Calculated properties

According to DFT-r2SCAN, Ti2AgAl3 in Cmmm (+1.5% biaxial strain in the (010) plane, other dimensions held) has a density of electronic states g(E) within roughly 0.2 eV on either side of the Fermi level of 0.470 states/eV per atom, a strain energy Es of 5.954 meV per atom and a half-trace of the in-plane stress tensor (compression negative) of 3.800 GPa.
At the DFT (LDA) level, orthorhombic SnSi3 in No. 63 ((001) in-plane biaxial strain of -2%) shows a density of electronic states g(E) within roughly 0.2 eV on either side of the Fermi level of 0.087 states/eV per atom, a strain energy Es of 8.582 meV per atom and a half-trace of the in-plane stress tensor (compression negative) of -3.172 GPa.